{"formula": "NaV2O4", "sg": "Pmm2", "xc": "r²SCAN+U", "remark": "the magnetic order is undecided", "maximum local moment m_max [μ_B]": 1.39, "J_s [T]": 0.42, "energy by which FM order is favored over the best competing order [meV per magnetic atom]": 0.0}
{"formula": "Mn2HF3", "sg": "P21, #4", "xc": "r²SCAN+U", "maximum local moment m_max [μ_B]": 4.24, "J_s [T]": 0.00, "energy by which FM order is favored over the best competing order [meV per magnetic atom]": -34}
{"formula": "Rb2FeO3", "sg": "Fmmm, #69", "xc": "r²SCAN+U", "maximum local moment m_max [μ_B]": 3.00, "J_s [T]": 0.00, "energy by which FM order is favored over the best competing order [meV per magnetic atom]": -113}
{"formula": "NaCr3O8", "sg": "C2/m", "xc": "PBE", "maximum local moment m_max [μ_B]": 2.07, "J_s [T]": 0.00, "energy by which FM order is favored over the best competing order [meV per magnetic atom]": -24}